Calculated properties

Q: What does BEEF-vdW on rescaled rev-vdW-DF2 geometries give for an atomic F adlayer on the Al/Ru-terminated RuAl(110) surface (θ_F = 5.3 atoms/nm²) (remark: the same calculation in rev-vdW-DF2 missed its lab check on pure metals)?
A: The average F adsorption energy referenced to gaseous HF less half a H2 molecule, negative if exothermic is -0.98 eV.

Q: What does rev-vdW-DF2 give for a layer of atomic F on the Si-terminated C49-TiSi2(021) surface (axes a < c < b, 9.8 F atoms/nm²) (remark: this method missed its lab check on pure metals; the real surface would probably be partly covered by its own adatoms)?
A: The average F adsorption energy referenced to gaseous HF less half a H2 molecule, negative if exothermic is -1.35 eV.

Q: What does BEEF-vdW on rescaled rev-vdW-DF2 geometries give for an atomic F overlayer on the Si-terminated (011) facet of PtSi (lattice parameters b < a < c, 10.1 F atoms per nm²) (remark: the same calculation in rev-vdW-DF2 missed its lab check on pure metals; the layer reconstructs the surface, and other reconstructions may be lower; metastable, as a structure with a displaced host atom lies lower)?
A: The average F adsorption energy referenced to gaseous HF less half a H2 molecule, negative if exothermic is -1.25 eV.

Task: estimate the r2SCAN+rVV10 on rescaled rev-vdW-DF2 geometries result for a layer of F atoms adsorbed on the W(110) surface (θ_F = 10.5 atoms/nm²) (remark: the same calculation in rev-vdW-DF2 missed its lab check on pure metals).
Answer: average F adsorption energy referenced to gaseous HF less half a H2 molecule, negative if exothermic -1.41 eV

Task: estimate the rev-vdW-DF2 result for an atomic F adlayer on the Si/Ti-terminated Ti5Si3(0001) surface (θ_F = 10.4 atoms/nm²) (remark: this method missed its lab check on pure metals; metastable, as a structure with one of the layer's atoms under the surface lies lower).
Answer: average F adsorption energy referenced to gaseous HF less half a H2 molecule, negative if exothermic -1.44 eV

Task: estimate the rev-vdW-DF2 result for a layer of atomic F on the Si-terminated hexagonal MoSi2(10-11) surface (θ_F = 5.6 atoms/nm²) (remark: this method missed its lab check on pure metals).
Answer: average F adsorption energy referenced to gaseous HF less half a H2 molecule, negative if exothermic -1.26 eV